Computed values

[Sr(C3H2O4)(H2O)7]⁰(aq), square antiprismatic, singlet, ligand bound by 1 carboxyl O; ligand, in any protonation state: malonate | ωB97M-V/SMD//B3LYP-D4 with no outer waters | Wiberg bond order of the Sr–O(carboxyl) bond 0.06 | Wiberg bond index (WBI) of the Sr–water bond 0.05